Crystal; Space group; Functional; Result
Sr3Ru4Ge4; I-43m; DFT-r2SCAN; "unscreened Drude ħω_p 1.95 eV; lowest plasmon excitation energy 13.61 eV; absorptance averaged over the solar spectrum in the opaque limit 49 %; light transmittance τv of a 10 nm layer 40 %; average imaginary part of the interband relative permittivity (800–2500 nm) 35"
Zn3BeSe4; I-42m; DFT-r2SCAN; "main component Vzz of the EFG tensor at Be 0.00 ×10²¹ V/m²; main component Vzz of the EFG tensor at Se 0.98 ×10²¹ V/m²; electric field gradient asymmetry η at the selenium nucleus 0.24"